When zincospiroffite (O8Te3Zn2) (gap: HSE06, wavelength: 589, thickness: 500) is calculated with r2SCAN with independent particles and HSE06's gap, at long wavelengths, the zero-frequency IPA refractive index n(0) is 2.01 and the independent-particle birefringence Δn in the long-wavelength limit is 0.138. When a (11-20) slab of Tb-Rh-Al compound Tb2RhAl3 (space group R-3m, #166) is calculated with r2SCAN meta-GGA, the work function φ is 3.88 eV. When the (110) surface of CuMg4O5 (space group I4/mmm) is calculated with r2SCAN meta-GGA, the surface energy per unit area is 0.94 J m⁻². We ran r2SCAN meta-GGA on Mg2Hg2OF6 (space group Fd-3m) and found that its ρ is 7.03 g/cc, its decomposition energy (negative if stable) is -38 meV/atom and its cohesive energy Ec is 3.79 eV/atom. We ran r2SCAN+rVV10 on yttrium gold telluride (Y4AuTe3) (space group Pm-3m, #221) and found that its formation enthalpy is -1.33 eV/atom. We ran Boltzmann equation in r2SCAN, with Al's mass set to 65.4 on AlNO2Zn2 (space group Cmc21, #36) (temperature: 300, grain: 20, mass of: Al, mass: 65.4) and found that its κl,avg (300 K, BTE, r2SCAN, mass of one element modified) is 30.80 W/(m·K), its phonon thermal conductivity κph in the highest-κ direction at 300 K, from the Boltzmann equation with r2SCAN and a modified mass for one element is 33.25 W/(m·K), its minimum over directions of the lattice thermal conductivity κl at 300 K from r2SCAN Boltzmann transport with mass substitution on one element is 27.63 W/(m·K), its r2SCAN-BTE phonon thermal conductivity anisotropy factor (highest/lowest direction) at 300 K after changing the atomic mass of one element is 1.20, its mean phonon thermal conductivity of the isotopically pure crystal at 300 K from the Boltzmann transport equation in r2SCAN, with the mass of one element altered is 32.10 W/(m·K) and its mean fractional linewidth ⟨Γ/ω⟩ at T = 300 K from the phonon BTE (r2SCAN, one element assigned a different mass) is 1.10 %. We ran r2SCAN meta-GGA on a (0001) slab of V-Mn-Al compound V2Mn3Al (space group P-3m1, #164) and found that its surface energy per unit area is 2.38 J m⁻². We ran AMSET without the carriers' screening of phonons (r2SCAN's bands fitted to HSE06's, with spin-orbit coupling) on barium yttrium copper sulfide (BaYCuS3) (space group Cmcm, #63) and found that its electron mobility at 600 K (AMSET) is 11 cm² V⁻¹ s⁻¹, its maximum n-type power factor at 600 K (AMSET) is 3.6 μW/(cm K²), its AMSET-predicted Seebeck coefficient α at 600 K for 10¹⁹ cm⁻³ electron doping is -320 μV K⁻¹, its ZT at optimal n-type doping (T = 600 K, assumed κL) is 0.17, its electron mobility μe at 600 K along the second-highest-mobility axis (AMSET) is 8 cm² V⁻¹ s⁻¹ and its 1/τ_POP (electrons, pure crystal, 600 K) is 288.6 per ps. We ran r2SCAN+rVV10 on LuOF (space group P21/c) and found that its mean atomic volume is 13.2 Å^3/atom. We ran r2SCAN meta-GGA on scandium iridium aluminum germanide (Sc3IrAl3Ge2) (space group P-62m, #189) and found that its ρph(300 K) along the best-conducting direction (r2SCAN) is 38.37 uOhm cm. When monoclinic Al2O4Sr is calculated with HSE06 hybrid DFT, the κph(300 K) along a from HSE06 Boltzmann transport calculations is 2.71 W/(m·K), the b-axis lattice thermal conductivity at 300 K (HSE06, phonon BTE) is 2.33 W/(m·K), the component of the lattice thermal conductivity tensor along c at 300 K (DFT-HSE06, BTE) is 2.73 W/(m·K), the phonon mean free path at which the normalized cumulative κL reaches 0.5 (BTE with HSE06, T = 300 K) is 29.7 nm, the average isotopically pure lattice thermal conductivity at 300 K (BTE, HSE06) is 2.60 W/(m·K) and the relative weight of the four-phonon channel in the scattering of phonons that carry heat, from HSE06-based Boltzmann transport at 300 K is 9.0 %. When copper indium aluminum sulfide (Cu2InAlS4) (space group I-4, #82) is calculated with r2SCAN meta-GGA, the BTE-calculated LTC along the a axis at 300 K using r2SCAN is 6.47 W/(m·K), the lattice thermal conductivity along the b axis at 300 K (BTE, r2SCAN) is 6.47 W/(m·K), the lattice thermal conductivity κL in the c direction at 300 K from the phonon BTE with the r2SCAN functional is 5.92 W/(m·K), the cutoff MFP giving half of the total lattice thermal conductivity at 300 K by the BTE with the r2SCAN meta-GGA is 169.1 nm, the r2SCAN-BTE orientationally averaged lattice thermal conductivity at 300 K in the isotopically pure limit is 6.31 W/(m·K) and the relative weight of four-phonon processes in the scattering of heat-conducting phonons at 300 K (r2SCAN Boltzmann transport) is 15.7 %.